First-principles data

[PET-OMat-S (machine-learned potential)] Sc2ZrAs2Se2 [Pmmm] (remark: without LO-TO splitting): ω_max(Γ) = 266 1/cm